formula	space group	case	theory	remark	result
P21/c TlAsS2(001) on Pm-3m BaSnO3(100)	-	-	r2SCAN+rVV10	-	work of separation 1.04 J/m²; shortest distance across 1.89 Å; interface dipole -0.272 eV
monoclinic SrGeS3	P21/c, No. 14	(11-1) surface	r2SCAN+rVV10	perhaps lowered by a distortion	surface energy 0.55 J/m²
BeO(10-10) [P63mc]/SrO(100) [Fm-3m] junction	-	-	r2SCAN+rVV10	-	work of separation 0.801 J/m²; shortest distance across 1.64 Å; interface dipole 2.29 eV
BaF2(110) [Fm-3m] deposited on ScNiBi(110) [F-43m], lattice match 2	-	-	r2SCAN+rVV10 with HSE06 band edges	-	valence offset (film less substrate) -7.17 eV; conduction offset (film less substrate) 1.46 eV